First-principles data

Task: estimate the hybrid DFT (HSE06) result for Cd3 Se1 Te2 in Cc, monoclinic.
Answer: theoretical E_g 1.40 eV

Q: What does hybrid DFT (HSE06) give for Ag1 In3 Sb2 Te2 in P-4m2, tetragonal?
A: The theoretical smallest valence-to-conduction band separation at the same k-point is 0.45 eV.

Q: What does hybrid DFT (HSE06) give for MgB3O3(OH)5·5H2O in P-1?
A: The theoretical smallest valence-to-conduction band separation at the same k-point is 7.24 eV.

Q: What does hybrid DFT (HSE06) give for SnTe (tin monotelluride) in Pnma, orthorhombic?
A: The theoretical smallest valence-to-conduction band separation at the same k-point is 0.93 eV.
Experimentally, SnTe (Fm-3m) has a band gap of 0.3 eV (0 K).

Q: What does DFT (r2SCAN) give for Ni2 Sb3 in R-3c, rhombohedral?
A: The mean atomic volume is 19.7 Å3/atom.

Q: What does r2SCANh give for Ag1 B1 O4 Zn2 in I-42m, tetragonal?
A: The net magnetic moment μ is 0.00 Bohr magnetons per atom.

Q: What does DFT (r2SCAN) give for Bi1 Cs1 O2 in C2/c, monoclinic?
A: The mean atomic volume is 24.6 Å3/atom.

Task: estimate the DFT (r2SCAN) result for Al2 Ga2 Mn3 in I4/mmm, tetragonal.
Answer: net magnetic moment μ 0.49 Bohr magnetons per atom

Q: What does DFT (r2SCAN) give for a (001) slab of Co1 Fe8 in I4/mmm, tetragonal?
A: The work function Φ is 3.75 eV.

Task: estimate the hybrid DFT (HSE06) result for O24 Ti15 V1 in P1, triclinic.
Answer: net magnetic moment μ 0.03 Bohr magnetons per atom

Task: estimate the hybrid DFT (HSE06) result for Ca2 Fe7 O11 in C2/m, monoclinic.
Answer: maximum magnetic moment on an individual atom 3.91 Bohr magnetons, saturation magnetisation μ_0M_s 0.00 T and magnetic energy difference ΔE = E_other − E_FM (lowest-energy other order) -83 meV per magnetic atom

Task: estimate the diffusion Monte Carlo on cohesion (with LDA's fixed nodes) result for ScAlCO in R-3m.
Answer: cohesive energy E_coh from diffusion quantum Monte Carlo 6.43 eV per atom

Task: estimate the r2SCAN+U result for Mg3Ni3MnO8 in C2/m.
Answer: mean atomic volume 9.7 Å3/atom

Q: What does PBEsol+DMFT at 600 K with a fixed double counting give for Fe5 Ni2 in I4/mmm, tetragonal (double counting: fixed, bands: pbesol, kelvin: 600)?
A: The percentage of magnetic-ion-derived states at the poorer edge of the DMFT gap E_g, reported as 0 if E_g is zero or set by a wide band is 0.00 % and the mean persistent Fe moment (DMFT) is 1.91 Bohr magnetons.

Q: What does DFT (r2SCAN) give for a (101) slab of Sn3 Ti2 in Cmce, orthorhombic?
A: The E_surf is 1.06 J/m2.

Q: What does hybrid DFT (HSE06) give for Cu2InAlSe4 in I-4?
A: The formation energy from the elements is -0.70 eV per atom.

Task: estimate the diffusion Monte Carlo on cohesion (with LDA's fixed nodes, against r2SCAN) result for cubic barium difluoride in Fm-3m, cubic.
Answer: diffusion Monte Carlo correction to the cohesive energy -0.04 eV per atom

Task: estimate the DFT (r2SCAN) result for S3 Sn1 Tl2 in Cmcm, orthorhombic.
Answer: bulk modulus 24 GPa

Q: What does DFT (r2SCAN) give for chalcopyrite lithium gallium ditelluride?
A: The ε_∞ (r2SCAN) is 6.63.

Q: What does PBEsol+U+V (U and V by linear response) give for Ba1 Cu1 Fe1 O5 Y1 in P4mm, tetragonal (element: Fe)?
A: The highest PBEsol+U+V on-site magnetic moment is 3.62 Bohr magnetons.

Q: What does DFT (r2SCAN) give for MgTeO4 in P21/c?
A: The mean atomic volume is 11.2 Å3/atom.

Task: estimate the the RPA on formation and cohesion (on r2SCAN's orbitals) result for O8 Ta2 Zn3 in C2/c, monoclinic.
Answer: RPA cohesive energy 5.44 eV per atom and ACFDT-RPA formation energy -2.435 eV per atom

Task: estimate the DFT (r2SCAN) result for scheelite-type potassium tetraoxotechnetate(VII).
Answer: shear modulus 13 GPa and E 33 GPa

Task: estimate the r2SCAN+rVV10 result for Cs1 S3 Sn1 in P-1, triclinic.
Answer: D_calc 3.83 g/cm³ and cohesive energy of the solid 3.57 eV per atom
Experimentally, Cs1 S3 Sn1 (P-1) has a density of 3.78 g/cm³ (triclinic, single crystal, calculated from X-ray cell).

Task: estimate the DFT (r2SCAN) result for Ti3MoIr2 in Cmmm.
Answer: bulk modulus 228 GPa

Q: What does DFT (r2SCAN) give for a (201) slab of Er3 N4 Zr1 in Cmmm, orthorhombic?
A: The work function Φ is 1.93 eV.

Task: estimate the DFT (r2SCAN) result for Mn2 Ni1 S4 in Imma, orthorhombic.
Answer: theoretical E_g 0.00 eV

Task: estimate the BEEF-vdW against the same mixture relaxed again result for Sb1 Te3 Y4 in I4/mmm, tetragonal (compare: mixture).
Answer: formation energy from competing phases (BEEF-vdW) 13 meV/atom

Task: estimate the DFT (r2SCAN) result for As1 Te3 Zr3 in P63/m, hexagonal.
Answer: formation energy from the elements -1.15 eV per atom

Q: What does r2SCAN+rVV10, harmonic give for Ca1 Ge1 La2 O6 in R-3, rhombohedral?
A: The lowest zone-center optical phonon frequency from r2SCAN (imaginary modes shown as negative) is 85 cm^-1, the r2SCAN maximum zone-center phonon frequency without the nonanalytic correction is 700 cm^-1, the lowest cell-doubling phonon frequency (r2SCAN, negative if imaginary) is 60 cm^-1, the r2SCAN most negative phonon frequency (0 if no imaginary modes) is 0 cm^-1, the maximum phonon energy ħω_max (r²SCAN) is 707 cm^-1 and the average phonon frequency (r2SCAN) is 323 cm^-1.

Task: estimate the DFT (r2SCAN) result for Mo1 Rh1 Ti3 in I4mm, tetragonal.
Answer: mean atomic volume 15.5 Å3/atom

Task: estimate the DFT (r2SCAN) result for a (0001) slab of Fe3 Ga1 Sn2 in P6/mmm, hexagonal.
Answer: work function Φ 4.83 eV